Formula & Space group & Functional & Average spin moment per Os atom including induced moments [Bohr magnetons] & Average spin moment per Tc atom including induced moments [Bohr magnetons] \\
\hline
Li$_4$OsTcO$_6$ & C2, no. 5 & r2SCAN meta-GGA & 0.89 & 1.9 \\